DFT results

| Compound | Space group | Functional | Result |
|---|---|---|---|
| SrV2(P2O7)2 | P-1 | r2SCAN+U | one-dimensional rms displacement of Sr atoms at 0 K 0.049 Å; one-dimensional rms displacement of V atoms at 0 K 0.038 Å; one-dimensional rms displacement of P atoms at 0 K 0.040 Å; one-dimensional rms displacement of O atoms at 0 K 0.058 Å |
| HoBi₂O₄Br | P4/mmm, tetragonal | DFT (r2SCAN) | one-dimensional rms displacement of Ho atoms at 0 K 0.031 Å; one-dimensional rms displacement of Bi atoms at 0 K 0.030 Å; one-dimensional rms displacement of O atoms at 0 K 0.056 Å; one-dimensional rms displacement of Br atoms at 0 K 0.051 Å |